Calculated properties

Formula & Case & Method & Remark & Result \\
\hline
bilayer of H-WSTe (S-W-Te from the bottom) on H-WSTe (Te-W-S from the bottom) in AbA BcB stacking & sites lettered from the bottom, anions in capitals & rev-vdW-DF2 with spin-orbit coupling & not checked against measurements & valence band edge Ev at the zone centre relative to the vacuum above the top surface -3.823 eV; contribution of layer 1 from the bottom to the valence band maximum 47 %; contribution of layer 2 from the bottom to the valence band maximum 53 %; CB edge position (0.56 of the way from the zone centre to K) vs. top vacuum level -3.484 eV; share of the CBM partial charge density in layer 1 from the bottom 71 %; share of the CBM partial charge density in layer 2 from the bottom 29 % \\
a parallel bilayer of CdI2-type CaBr2 in AbC AbC stacking & sites lettered from the bottom, anions in capitals & rev-vdW-DF2 with spin-orbit coupling & not checked against measurements & valence-band maximum (VBM) aligned to the vacuum above the slab (at a fraction 0.14 of the Γ→M line) -7.458 eV; contribution of layer 1 from the bottom to the valence band maximum 50 %; contribution of layer 2 from the bottom to the valence band maximum 50 %; CBM at M vs. vacuum (top surface) -2.902 eV; share of the CBM partial charge density in layer 1 from the bottom 50 %; share of the CBM partial charge density in layer 2 from the bottom 50 % \\